DFT results

With DFT-r2SCAN, we obtain for GeBrCl (Pnma) an electronic dielectric constant of 4.65.

Calculations on Hg3Na (Pm-3m) with DFT-r2SCAN yield a total magnetic moment per atom of 0.00 μB per atom.